Simulation summary

According to r²SCAN with the gap of HSE06, with independent particles, Sr3In4Ga2As6 [#186] (gap: HSE06, wavelength: 380, period: 104, width: 31, height: 156) has a real part of the film's complex refractive index at 380 nm of 4.19 and a thin-film extinction coefficient (k) at λ = 380 nm of 2.27.